We ran r2SCAN meta-GGA on BeS (P63mc) and found that its compression modulus is 97 GPa. Experiment gives BeS (F-43m) a bulk modulus of 105 GPa.
When Ag₂FeZr₆ (P6̄2m) is calculated with r2SCAN meta-GGA, the compression modulus is 103 GPa.
We ran r2SCAN meta-GGA on Mn₆Ge₂P (P6̄2m) and found that its compression modulus is 146 GPa.
We ran r2SCAN meta-GGA on TiScC₂ (P6₃/mmc) and found that its compression modulus is 196 GPa.
We ran r2SCAN meta-GGA on Al₃GaAg₄La₂ (P4̄m2) and found that its compression modulus is 82 GPa.
When SnInPt (F4̄3m) is calculated with r2SCAN meta-GGA, the compression modulus is 108 GPa.
We ran r2SCAN meta-GGA on Fe₈VY₃ (R3m) and found that its compression modulus is 106 GPa.
We ran r2SCAN meta-GGA on Sc2AsTe (P63/mmc) and found that its compression modulus is 80 GPa.
When Al₄RuBa (Pmma) is calculated with r2SCAN meta-GGA, the compression modulus is 56 GPa.
We ran r2SCAN+rVV10 on La₄BaTe₅ (C2/m) and found that its compression modulus is 54 GPa.
When PdLa₃Si₃ (C2/m) is calculated with r2SCAN meta-GGA, the compression modulus is 74 GPa.
When Y8Ge3AsTe4 (R-3m) is calculated with r2SCAN+rVV10, the compression modulus is 69 GPa.
We ran r2SCAN meta-GGA on AuPd₂Sr₅ (I4/mcm) and found that its compression modulus is 32 GPa.
When AlPtLa₂ (Amm2) is calculated with r2SCAN meta-GGA, the compression modulus is 63 GPa.
We ran r2SCAN meta-GGA on Mg5Pd10Si16 (F-43m) and found that its compression modulus is 125 GPa.
When RuMo₂V₃ (P4/mmm) is calculated with r2SCAN meta-GGA, the compression modulus is 250 GPa.
When CoNi2Ga3 (P4/mmm) is calculated with r2SCAN meta-GGA, the compression modulus is 176 GPa.
We ran r2SCAN meta-GGA on SrCu4F12 (Im-3) and found that its compression modulus is 43 GPa.
We ran r2SCAN meta-GGA on Al₃AgY₂ (Cm) and found that its compression modulus is 81 GPa.
When PtVGe (P2₁/m) is calculated with r2SCAN meta-GGA, the compression modulus is 169 GPa.
We ran r2SCAN+rVV10 on La₄AsP₂Se (P2/m) and found that its compression modulus is 77 GPa.
We ran r2SCAN meta-GGA on Pt3AuSn6 (R-3m) and found that its compression modulus is 104 GPa.
When Pd₃Se₂ (R32) is calculated with r2SCAN meta-GGA, the compression modulus is 98 GPa.
We ran r2SCAN meta-GGA on Bi2Pd(SeO3)4 (P21/c) and found that its compression modulus is 42 GPa.
When Rh₄ScLa₂Sb₃ (P4̄m2) is calculated with r2SCAN meta-GGA, the compression modulus is 117 GPa.
We ran r2SCAN+rVV10 on PtTe₂ (R3̄m) and found that its compression modulus is 40 GPa.
When MnNaO₄ (P2₁/c) is calculated with r2SCAN meta-GGA, the compression modulus is 23 GPa.
When La3Ni4Sn2 (C2/m) is calculated with r2SCAN meta-GGA, the compression modulus is 82 GPa.
We ran r2SCAN meta-GGA on InPtY₂ (P4/mmm) and found that its compression modulus is 80 GPa.
We ran r2SCAN meta-GGA on Co₆MnTi₅ (Cmmm) and found that its compression modulus is 163 GPa.
We ran r2SCAN meta-GGA on NiNbB₂ (Pnma) and found that its compression modulus is 286 GPa.
We ran r2SCAN meta-GGA on Ta4NbB6 (Cmmm) and found that its compression modulus is 301 GPa.